DFT results

[r2SCAN] Sm2Sb3Te in P4mm: density = 7.56 g/cm³, states at Fermi level = 0.488 per eV per atom